| crystal | symmetry | case | theory | remark | result |
|---|---|---|---|---|---|
| clean AlAs(110) | - | band of the rock of CH3 bonded to C (the 2nd highest in wavenumber of 3 such; 2 modes per cell) at the reacting site after the step AsH2C(CH3)3(g) → AsHC(CH3)3* + H* (at two bonded surface atoms (bare Al and bare As)), 1.4 nm² cell | r²SCAN+rVV10 | the product may have lower forms | proportion of the band due to the named motion 77 % |
| (111) face of TiN with NH filling all positions of the missing next nitrogen layer | - | Al atom (bonded to 3 C, and to N of the surface) of intact adsorbed AlMe3, coverage 1.08 per nm² | r²SCAN ΔSCF on r²SCAN+rVV10 geometries | not checked against measurements; an idealized termination | initial-state part of the Al 2p3/2 shift (relative to Al bonded to 3 C in gaseous AlMe3, after adding the adsorbate-free surface's work function) -2.17 eV |
| one Si atom on a free-standing trigonal-prismatic (1H) WS<sub>2</sub> monolayer with one missing S in each face at the closest possible spacing | - | - | r²SCAN+rVV10 | barely checked against measurements | E<sub>b</sub> (most stable site, vs. free atom, positive when bound) 3.82 eV; relative stability vs an adatom on the pristine sheet at the deepest site (negative = more stable) -2.50 eV |
| vapor-phase conversion of PtHF<sub>5</sub> and BH<sub>3</sub> into PtH<sub>2</sub>F<sub>4</sub> and BH<sub>2</sub>F by exchange of ligands | - | - | PW6B95-D3(BJ)//ωB97X-D3(BJ) | not checked against measurements; a species has a lower, rearranged form; strong spin-orbit coupling is left out | heat of reaction ΔH at 298 K -605.2 kJ mol⁻¹ |
| zinc-blende GaSb | F-43m | Co on Ga's site, in its lowest form at each charge | DD-r²SCAN | not checked against measurements | isotropic elastic dipole in charge state -1 with the Fermi level at the VBM (positive for lattice expansion) -2.1 eV |
| bixbyite In<sub>2</sub>O<sub>3</sub> | Ia-3, no. 206 | As<sub>O</sub> center, net spin 1 μB at charge +4 and 0 μB at charge +3 | HISS + one-dimensional multiphonon theory with HSE06 coupling | it has rearranged away from the named sites; one charge is never the lowest (negative U); from an extrapolated curve; such values missed their lab check badly, and real capture can be far faster | direct multiphonon electron capture cross-section at 300 K, charge state +4 1.1e-14 cm² |
| diamond-cubic Ge | Fd-3m, no. 227 | vanadium interstitial, at the measured lattice, charge +2, spin 3/2, about Td symmetry, nucleus: Ge with 4 Ge at 2.44 to 2.52 Å and 1 V at 2.58 Å, 2.58 Å from the atom with the most spin, mean of 4 alike | DD-PBE0 on HSE06 geometries | the isotropic part lacks core polarization | ⁷³Ge Fermi contact hyperfine interaction 4.10 MHz; anisotropic ⁷³Ge hyperfine coupling constant b (A∥ = a + 2b) 0.18 MHz |
| Al<sub>3</sub>Ni<sub>2</sub> | P-3m1, no. 164 | Ar trapped at a vacancy of Ni, Ar next to 6 Al and 1 Ni, host Al displaced off the lattice sites, including the vacancy's formation, Ar taken from Ar gas, removed Ni referred to the pure element | r²SCAN | not checked against measurements | dissolution energy neglecting zero-point vibrations 7.45 eV; heat of solution with zero-point correction 7.48 eV |
| hydroxylated wurtzite ZnO(0001), with 5.6 bridging OH per nm² | - | surface O atom (bonded to H and Zn, and to O of the adsorbate; donating an H bond to O; 0.5 Å above the adsorbate-free surface's top heavy atom) beside adsorbed atomic O, coverage 0.92 per nm² | r²SCAN ΔSCF on r²SCAN+rVV10 geometries | the slab has an unscreened polarization field; a bond of the surface opens; less sure, as electrons probably drifted into a level that the hole pulls down | final-state relaxation term in BE(O 1s) − BE(substrate O 1s) 0.78 eV |
| beta-Si3N4 | P63/m | Ti on Si's site next to a vacancy of N, on the N site with 3 Si neighbours at a mean 1.73 Å, net spin 0 μB at charge +3 and 1 μB at charge +2, in a metastable form at charge +3 | DD-r²SCAN | one charge is never the lowest (negative U); such values missed their lab check | spectral width of the emission at T = 0 K (e⁻ capture, initial q = +3) 0.44 eV |
| amorphous indium-zinc oxide (1:3 In:Zn) | - | In atom (bonded to 6 O; to 5 O without the defect; 3.40 Å from the defect) at an O vacancy (charge +2; the missing O was bonded to 4 Zn; nearest metals Zn at 1.5 Å, Zn at 1.9 Å, Zn at 2.8 Å, Zn at 2.9 Å and Zn at 3.0 Å) | LAK on r²SCAN geometries | such values missed their lab check, which had only other elements; a learned potential made the glass; includes a lasting rearrangement of the glass | ¹¹⁵In NMR quadrupolar coupling parameter C_Q -218 MHz |
| reactant complex of the gas-phase ligand exchange MoCp(CO)2(NO) + Al(CH3)3 → Mo(CH3)(CO)2(NO) + Al(CH3)2Cp | - | singlet | PBE0-D3(BJ)//ωB97X-D3(BJ) | not checked against measurements | ΔH(298 K) relative to separated reactants -44.8 kJ mol⁻¹ |